Calculated properties

With DFT (r2SCAN), we obtain for rutile TiO2 [P42/mnm] (+0.75% biaxial strain in the (001) plane) (remark: without LO-TO splitting) an ω_max(Γ) of 797 cm^-1. In the lab, unstrained TiO2 (rutile, P42/mnm) shows a highest zone-centre phonon of 826 cm⁻¹ (single crystal, B2g mode).
With CHGNet 0.3.0 (machine-learned potential), we obtain for FeCrNa2F6 [C2/m] (remark: without LO-TO splitting) an ω_max(Γ) of 392 cm^-1.